Simulation summary

Within r2SCAN+rVV10, a periodic (110) heterostructure of alternating SrTiO$_3$ and SrSnO$_3$ perovskite layers (1 and 1 cation planes in turn, stress-free, space group P21) (remark: not checked against measurements) is found to have a Sn effective coordination number of 6, a maximum Sn displacement from the ideal position of 0.02 Å, a mean Ti–X distance (X = bonded atom) of 1.941 Å, a min. Ti bond length of 1.836 Å, a Ti effective coordination number of 5.5 and a maximum Ti displacement from the ideal position of 0.15 Å.
Within r2SCAN+rVV10, Sn-substituted ZrO$_2$ with the tetragonal P42/nmc structure and an Sn cation fraction of 6.25% (clamped to the polar phase's (001) plane at 0% biaxial strain, in its own lowest orientation, one quasi-random Zr30Sn2O64 cell) is found to have an effective coordination number of tin of 5.4, an average length of bonds to Sn of 2.056 Å, an effective coordination number of zirconium of 6.4, an average length of bonds to Zr of 2.144 Å, an effective coordination number of oxygen of 3.1 and an average length of bonds to O of 2.138 Å.
Within r2SCAN+rVV10, polar orthorhombic (Pca21) HfO2 with Sn on 6.25% of the cation sites (clamped to the polar phase's (001) plane at +2% biaxial strain, in its own lowest orientation, one quasi-random Hf30Sn2O64 cell) is found to have an effective coordination number of tin of 6.0, an average length of bonds to Sn of 2.097 Å, an effective coordination number of hafnium of 6.6, an average length of bonds to Hf of 2.136 Å, an effective coordination number of oxygen of 3.3 and an average length of bonds to O of 2.134 Å.